Computed values

[r²SCAN] Bi₄O₃(BO₃)₂ (space group P2₁/c): rms displacement u_rms of O along [100] at T = 298 K = 0.105 Å, rms displacement u_rms of O along [010] at T = 298 K = 0.127 Å, O c-axis RMS displacement at 298 K = 0.096 Å
[r2SCAN+U] Mn2(SO4)3 (space group R-3): Mn c-axis RMS displacement at 298 K = 0.079 Å, r.m.s. amplitude of thermal vibration of Mn transverse to the c-axis at T = 298 K = 0.081 Å, S c-axis RMS displacement at 298 K = 0.079 Å, r.m.s. amplitude of thermal vibration of S transverse to the c-axis at T = 298 K = 0.082 Å, O c-axis RMS displacement at 298 K = 0.113 Å, r.m.s. amplitude of thermal vibration of O transverse to the c-axis at T = 298 K = 0.109 Å
[r2SCAN+rVV10] Mn₂SnS₆ (space group C2/m): rms displacement u_rms of Mn along [100] at T = 298 K = 0.101 Å, rms displacement u_rms of Mn along [010] at T = 298 K = 0.077 Å, Mn c-axis RMS displacement at 298 K = 0.094 Å, rms displacement u_rms of Sn along [100] at T = 298 K = 0.125 Å, rms displacement u_rms of Sn along [010] at T = 298 K = 0.074 Å, Sn c-axis RMS displacement at 298 K = 0.112 Å
[r²SCAN] NiCu₃ (space group Cmmm): rms displacement u_rms of Ni along [100] at T = 298 K = 0.072 Å, rms displacement u_rms of Ni along [010] at T = 298 K = 0.072 Å, Ni c-axis RMS displacement at 298 K = 0.074 Å, rms displacement u_rms of Cu along [100] at T = 298 K = 0.074 Å, rms displacement u_rms of Cu along [010] at T = 298 K = 0.074 Å, Cu c-axis RMS displacement at 298 K = 0.074 Å
[r2SCAN+rVV10] C2H2N8O3Pb (space group C2/c): rms displacement u_rms of H along [100] at T = 298 K = 0.211 Å, rms displacement u_rms of H along [010] at T = 298 K = 0.172 Å, H c-axis RMS displacement at 298 K = 0.178 Å
[r²SCAN] samarium tantalate (space group P2/c): rms displacement u_rms of O along [100] at T = 298 K = 0.076 Å, rms displacement u_rms of O along [010] at T = 298 K = 0.077 Å, O c-axis RMS displacement at 298 K = 0.078 Å
[r²SCAN] SrCaTi₂Ge₂O₁₀ (space group P2₁): rms displacement u_rms of O along [100] at T = 298 K = 0.087 Å, rms displacement u_rms of O along [010] at T = 298 K = 0.081 Å, O c-axis RMS displacement at 298 K = 0.090 Å
[r²SCAN] La₃MnInS₇ (space group P6₃): S c-axis RMS displacement at 298 K = 0.102 Å, r.m.s. amplitude of thermal vibration of S transverse to the c-axis at T = 298 K = 0.098 Å